Relaxed structures from a DFT study of C on O's site next to Ge on Zr's site in ZrO2 (P21/c); at a 3-fold site of O

They can include metastable forms, forms that only their symmetry keeps from distorting, and reference structures, such as a clean host or a free molecule. Many lattices were held, and may come from another functional. Learned potentials proposed many of the starting structures, and made any amorphous part.

A supercell with the defect (1 C, 1 Ge, 47 O and 23 Zr atoms, charge +4), relaxed in r2SCAN:
72
Lattice="-6.0151 5.2249 5.2704 -6.0151 -5.2249 5.2704 3.43 0 10.5114" pbc="T T T"
O -3.478 0.915 3.448
Zr -1.811 -0.228 3.753
Zr -4.703 -2.804 4.172
Zr -4.664 2.392 4.212
O -2.974 -1.747 4.515
O -1.129 1.284 5.17
O -0.617 -1.295 5.348
O -5.804 3.969 5.348
O -5.791 -1.277 5.409
O -3.898 1.736 6.104
O -3.958 -3.594 6.168
Zr -2.257 -2.398 6.407
Zr -2.151 2.74 6.376
Zr -5.377 -4.973 6.654
Zr 0.071 0.178 6.75
Zr -5.125 0.223 6.811
O -3.412 -0.875 7.103
O -6.687 -3.847 7.801
O -6.749 1.316 7.804
O -1.508 1.339 7.794
O -6.231 -1.308 8.042
O -1.067 -1.338 7.978
O -6.259 3.858 8.001
O 0.827 0.847 8.635
O -4.488 -4.692 8.73
O -9.515 0.915 8.731
O -4.343 0.999 8.701
Zr 2.549 -0.216 8.906
Zr -7.831 -0.243 9.036
Zr -2.644 -0.197 8.988
Zr -5.757 2.325 9.378
Zr -5.587 -2.74 9.471
O -3.793 -1.811 9.638
O -9.032 -1.626 9.917
O -7.137 1.244 10.44
O -1.985 1.296 10.413
O -1.493 -1.27 10.618
O -6.601 -1.298 10.658
O -4.724 1.85 11.195
O -4.78 -3.496 11.29
O 0.366 1.708 11.299
Zr -3.061 -2.399 11.606
Zr -2.955 2.75 11.731
Zr -5.851 0.271 12.004
Zr -0.809 0.19 12.055
O -4.187 4.329 12.222
O -4.19 -0.851 12.295
O 0.906 -0.873 12.343
O -9.691 -1.042 12.702
O -2.385 -3.872 13.002
O -7.494 1.293 13.083
O -2.388 1.338 13.075
O -7.006 -1.284 13.279
O -1.91 -1.341 13.284
O -1.874 3.866 13.261
C -9.578 -0.274 13.722
O -5.195 0.897 13.927
Zr -3.473 -0.222 14.282
Ge -7.831 -0.098 14.416
Zr -6.343 -2.913 14.684
Zr -6.336 2.496 14.671
O -4.639 3.506 14.941
O -4.714 -1.691 14.995
O -2.897 -3.927 15.615
O -7.847 1.227 15.644
O -2.802 1.272 15.691
O -7.552 -1.277 15.838
O -5.625 1.743 16.594
Zr -3.958 -2.352 16.894
Zr -3.938 2.812 16.877
Zr -6.8 0.253 17.378
O -5.171 -0.937 17.69

A supercell with the defect (1 C, 1 Ge, 47 O and 23 Zr atoms, charge +4), relaxed in HSE06:
72
Lattice="-6.0151 5.2249 5.2704 -6.0151 -5.2249 5.2704 3.43 0 10.5114" pbc="T T T"
O -3.466 0.928 3.43
Zr -1.812 -0.23 3.748
Zr -4.698 -2.8 4.173
Zr -4.658 2.389 4.213
O -2.981 -1.73 4.531
O -1.12 1.286 5.168
O -5.806 -1.276 5.415
O -0.625 -1.299 5.352
O -5.812 3.971 5.354
O -3.955 -3.593 6.142
O -3.884 1.717 6.085
Zr -2.258 -2.392 6.403
Zr -2.151 2.729 6.367
Zr -5.374 -4.964 6.645
Zr -5.122 0.223 6.815
Zr 0.078 0.178 6.754
O -3.422 -0.893 7.126
O -6.677 -3.847 7.792
O -6.739 1.313 7.799
O -1.497 1.343 7.792
O -6.246 -1.307 8.047
O -1.077 -1.331 7.987
O -6.264 3.857 8.007
O 0.844 0.874 8.613
O -4.471 -4.668 8.694
O -9.506 0.93 8.714
O -4.338 1.01 8.681
Zr 2.546 -0.216 8.903
Zr -7.839 -0.247 9.035
Zr -2.647 -0.198 8.989
Zr -5.761 2.314 9.375
Zr -5.592 -2.733 9.48
O -3.815 -1.779 9.671
O -9.036 -1.624 9.925
O -7.128 1.238 10.434
O -1.971 1.291 10.414
O -1.506 -1.278 10.629
O -6.612 -1.305 10.664
O -4.715 1.839 11.174
O -4.765 -3.521 11.264
O 0.381 1.686 11.28
Zr -3.073 -2.389 11.611
Zr -2.958 2.743 11.739
Zr -5.85 0.278 12.012
Zr -0.803 0.187 12.059
O -4.201 4.305 12.249
O -4.209 -0.87 12.324
O 0.893 -0.894 12.367
O -9.685 -1.026 12.69
O -2.374 -3.872 12.992
O -7.476 1.299 13.076
O -2.375 1.334 13.07
O -7.004 -1.275 13.293
O -1.924 -1.336 13.294
O -1.888 3.865 13.266
C -9.569 -0.253 13.696
O -5.168 0.933 13.9
Zr -3.479 -0.221 14.285
Ge -7.832 -0.102 14.417
Zr -6.339 -2.916 14.69
Zr -6.329 2.498 14.673
O -4.734 -1.664 15.023
O -4.657 3.538 14.97
O -2.884 -3.924 15.607
O -7.818 1.218 15.631
O -2.789 1.276 15.688
O -7.584 -1.283 15.839
O -5.606 1.724 16.575
Zr -3.966 -2.349 16.894
Zr -3.94 2.815 16.876
Zr -6.795 0.257 17.381
O -5.188 -0.955 17.71

A supercell with the defect (1 C, 1 Ge, 47 O and 23 Zr atoms, charge +4), relaxed in PBEsol:
72
Lattice="-6.0151 5.2249 5.2704 -6.0151 -5.2249 5.2704 3.43 0 10.5114" pbc="T T T"
O -3.479 0.906 3.45
Zr -1.811 -0.236 3.753
Zr -4.707 -2.813 4.174
Zr -4.666 2.383 4.214
O -2.977 -1.748 4.515
O -1.126 1.279 5.174
O -5.806 3.971 5.345
O -5.794 -1.275 5.41
O -0.622 -1.3 5.351
O -3.895 1.736 6.107
O -3.967 -3.586 6.153
Zr -2.259 -2.391 6.403
Zr -2.145 2.739 6.373
Zr -5.391 -4.96 6.648
Zr -5.129 0.23 6.817
Zr 0.068 0.181 6.754
O -3.42 -0.88 7.111
O -6.695 -3.843 7.805
O -6.752 1.315 7.803
O -1.507 1.337 7.796
O -6.234 -1.308 8.042
O -1.074 -1.336 7.982
O -6.25 3.86 8.002
O 0.831 0.849 8.631
O -4.477 -4.659 8.696
O -9.512 0.913 8.733
O -4.345 0.998 8.699
Zr 2.551 -0.225 8.904
Zr -7.831 -0.253 9.037
Zr -2.643 -0.205 8.99
Zr -5.765 2.315 9.38
Zr -5.592 -2.743 9.477
O -3.804 -1.799 9.653
O -9.025 -1.645 9.907
O -7.139 1.236 10.44
O -1.982 1.292 10.418
O -1.497 -1.272 10.621
O -6.602 -1.3 10.661
O -4.721 1.845 11.191
O -4.772 -3.509 11.282
O 0.37 1.703 11.301
Zr -3.062 -2.392 11.609
Zr -2.95 2.751 11.738
Zr -5.849 0.279 12.007
Zr -0.81 0.193 12.058
O -4.195 4.316 12.236
O -4.196 -0.859 12.31
O 0.907 -0.874 12.348
O -9.676 -1.01 12.66
O -2.383 -3.873 13.004
O -7.481 1.305 13.074
O -2.386 1.335 13.079
O -6.999 -1.295 13.278
O -1.912 -1.343 13.285
O -1.875 3.861 13.265
C -9.568 -0.25 13.689
O -5.191 0.896 13.928
Zr -3.47 -0.232 14.287
Ge -7.827 -0.106 14.421
Zr -6.343 -2.923 14.69
Zr -6.336 2.489 14.671
O -4.72 -1.689 15.004
O -4.644 3.509 14.95
O -2.907 -3.924 15.61
O -7.839 1.228 15.65
O -2.8 1.271 15.695
O -7.552 -1.284 15.853
O -5.621 1.745 16.595
Zr -3.958 -2.344 16.894
Zr -3.935 2.819 16.877
Zr -6.798 0.261 17.382
O -5.175 -0.937 17.694

A supercell with the defect (1 C, 1 Ge, 47 O and 23 Zr atoms, charge +4), relaxed in RPBE:
72
Lattice="-6.0151 5.2249 5.2704 -6.0151 -5.2249 5.2704 3.43 0 10.5114" pbc="T T T"
O -3.491 0.897 3.466
Zr -1.812 -0.231 3.75
Zr -4.71 -2.809 4.173
Zr -4.668 2.388 4.212
O -2.964 -1.767 4.491
O -1.136 1.278 5.17
O -0.607 -1.292 5.344
O -5.792 3.974 5.345
O -5.778 -1.275 5.406
O -3.908 1.751 6.12
O -3.963 -3.591 6.193
Zr -2.257 -2.397 6.405
Zr -2.145 2.738 6.373
Zr -5.378 -4.972 6.664
Zr 0.075 0.176 6.747
Zr -5.128 0.228 6.812
O -3.402 -0.859 7.081
O -6.692 -3.841 7.809
O -6.76 1.318 7.804
O -1.518 1.335 7.795
O -6.217 -1.309 8.039
O -1.056 -1.341 7.969
O -6.258 3.852 7.997
O 0.806 0.803 8.668
O -4.345 0.993 8.722
O -4.505 -4.727 8.783
O -9.53 0.894 8.755
Zr 2.556 -0.219 8.906
Zr -7.826 -0.243 9.034
Zr -2.64 -0.2 8.984
Zr -5.757 2.327 9.381
Zr -5.584 -2.737 9.472
O -3.771 -1.846 9.606
O -9.022 -1.642 9.899
O -7.145 1.244 10.441
O -2.001 1.3 10.41
O -1.482 -1.259 10.608
O -6.591 -1.288 10.652
O -4.735 1.871 11.218
O -4.802 -3.455 11.33
O 0.346 1.738 11.323
Zr -3.057 -2.395 11.605
Zr -2.949 2.76 11.726
Zr -5.849 0.275 12.002
Zr -0.816 0.198 12.051
O -4.161 4.362 12.185
O -4.166 -0.816 12.264
O 0.924 -0.837 12.306
O -9.697 -1.061 12.711
O -2.399 -3.866 13.012
O -7.504 1.304 13.075
O -2.405 1.344 13.081
O -6.998 -1.302 13.26
O -1.897 -1.343 13.277
O -1.858 3.864 13.258
C -9.583 -0.298 13.745
O -5.234 0.848 13.968
Zr -3.471 -0.226 14.283
Ge -7.821 -0.101 14.415
Zr -6.342 -2.92 14.679
Zr -6.343 2.497 14.671
O -4.61 3.457 14.897
O -4.686 -1.729 14.96
O -2.911 -3.931 15.622
O -7.868 1.233 15.658
O -2.815 1.266 15.696
O -7.52 -1.281 15.845
O -5.65 1.781 16.625
Zr -3.954 -2.353 16.893
Zr -3.937 2.815 16.875
Zr -6.803 0.259 17.38
O -5.151 -0.909 17.66
